Simulation summary

crystal  space group  case  method  remark  result
La3YO6 (11-20)  P3m1, #156  5.8 Å film  DFT-PBE  doubtful: it includes the strain energy of another functional's geometry  γ_surf 1.1 J m⁻²
AgBiS  Pnma, #62  -  PET-OMat-S (machine-learned potential)  -  E_form -0.1 eV atom⁻¹